First-principles data

Cu4Si in I4/m, +0.75% uniaxial strain along [001] | r2SCAN+rVV10 | volume 11.5 Å³ per atom
ScHfZr3 in Cm, +0.8% biaxial strain in the (001) plane | vdW-DF2 | volume 24.4 Å³ per atom
Tl3InP2Sb2 in C2 | PBEsol | volume 31.1 Å³ per atom
Cd2ZnSeTe2 in I-4m2 | LDA | volume 29.4 Å³ per atom